Calculated properties

r²SCAN+rVV10 run on orthorhombic Hf2 La1 O6 Rb1 (Pmc21) finished: net magnetic moment = 0.00 μB per atom
r²SCAN+D4 run on monoclinic F2 H1 P1 S1 (P21/c) finished: density = 2.08 g/cm³, energy above competing phases = 13 meV/atom
r²SCAN+U run on Cs4Ni3FeO8 (Cm) finished: density = 4.84 g/cm³, energy above competing phases = 42 meV/atom
r²SCAN run on monoclinic Cd1 K2 N12 (C2) finished: density = 2.44 g/cm³, energy above competing phases = 220 meV/atom, cohesive energy = 3.91 eV/atom
r²SCAN run on hexagonal B6 Ti1 Zr2 (P6/mmm) finished: density = 5.62 g/cm³, energy above competing phases = 17 meV/atom, cohesive energy = 6.98 eV/atom, states at Fermi level = 0.11 per eV per atom
r²SCAN+rVV10 run on trigonal B3 Cs1 O14 Pb3 S2 (P3m1) finished: net magnetic moment = 0.00 μB per atom
r²SCAN run on rhombohedral Br1 Co1 O4 Re1 (R3m) finished: density = 4.49 g/cm³, energy above competing phases = 45 meV/atom, cohesive energy = 4.97 eV/atom
LDA against the same mixture run on orthorhombic Ni8 O17 Rb9 (Imm2), compare: mixture finished: energy in LDA above the mixture of its competing phases = 61 meV per atom
r²SCAN run on monoclinic Be1 F1 N3 Zr2 (P21) finished: density = 5.23 g/cm³, cohesive energy = 6.34 eV/atom
GGA-PBE run on orthorhombic nickel trialuminide (NiAl3) (Pnma) finished: volume = 14.7 Å³ per atom
r²SCAN run on orthorhombic Ir1 O4 Os1 (Pmmm) finished: volume = 10.6 Å³ per atom
r²SCAN run on hexagonal Na1 Pd1 (P-6m2) finished: net magnetic moment = 0.00 μB per atom